DFT results

| Crystal | Case | Method | Remark | Result |
|---|---|---|---|---|
| Si3N4 on (001) silicon | N vacancy with added 2 F (charge +1; 0.2 Å into the Si from the interface; nearest its centre are F at 1.2 Å, F at 1.3 Å and Si at 2.3 Å) in a stack | PBEsol on HSE06 geometries | atoms' shifts narrowly missed their lab check; one small model of the interface | defect-induced initial-state ΔEB(Si 2p) for one atom at a distance of 3.3 Å from the defect center 0.60 eV; defect-induced initial-state ΔEB(Si 2p) for one atom at a distance of 3.4 Å from the defect center 0.35 eV; defect-induced initial-state ΔEB(Si 2p) for one atom at a distance of 3.5 Å from the defect center 0.32 eV; defect-induced initial-state ΔEB(Si 2p) for one atom at a distance of 3.7 Å from the defect center 0.49 eV; defect-induced initial-state ΔEB(N 1s) for one atom at a distance of 3.7 Å from the defect center 0.32 eV; defect-induced initial-state ΔEB(Si 2p) for one atom at a distance of 3.8 Å from the defect center 0.41 eV |
| SiO2 film on the Si(001) substrate in model 3 | Si vacancy with added H (charge 0; spin moment 1 μB; 3.0 Å into the Si from the interface; nearest its centre are H at 0.6 Å, Si at 1.8 Å and Si at 2.1 Å) in a stack | PBEsol on HSE06 geometries | atoms' shifts narrowly missed their lab check; one small model of the interface; atoms move off their sites | defect-induced initial-state ΔEB(Si 2p) for one atom at a distance of 1.8 Å from the defect center 0.57 eV; defect-induced initial-state ΔEB(Si 2p) for one atom at a distance of 2.1 Å from the defect center -0.20 eV; defect-induced initial-state ΔEB(Si 2p) for one atom at a distance of 2.5 Å from the defect center 0.33 eV; defect-induced initial-state ΔEB(Si 2p) for one atom at a distance of 2.7 Å from the defect center 0.02 eV; defect-induced initial-state ΔEB(Si 2p) for one atom at a distance of 3.2 Å from the defect center 0.65 eV; defect-induced initial-state ΔEB(O 1s) for one atom at a distance of 3.4 Å from the defect center 0.18 eV |